PBE gives TiCoGe (space group P-62m) an a of 6.181 Å, a cell parameter along the c axis of 3.749 Å, a density of 7.205 g cm⁻³, an average nearest-neighbor distance of 2.469 Å and an average bond length from Ge to its 9 closest atoms of 2.527 Å. In the lab, it shows a = 6.222, c = 3.727 Å (Fe2P type, hexagonal, X-ray diffraction).

PBEsol predicts that tetragonal Au₂Hf (space group I4/mmm, #139) has an a of 3.519 Å and a cell parameter along the c axis of 8.653 Å. In the lab, Au2Hf (I4/mmm) shows a = 3.52 Å (MoSi2 type).

PBE gives trigonal ordered Sn₀.₂Si₀.₈C (space group P3m1, #156) an a of 3.192 Å and a cell parameter along the c axis of 13.15 Å.

PBE gives orthorhombic KCsNO₈Br (space group F222, #22) an a of 7.920 Å, a b-axis lattice constant of 7.920 Å, a cell parameter along the c axis of 14.21 Å, a density of 2.936 g cm⁻³, an average nearest-neighbor distance of 1.773 Å and an average bond length from Cs to its 12 closest atoms of 3.272 Å.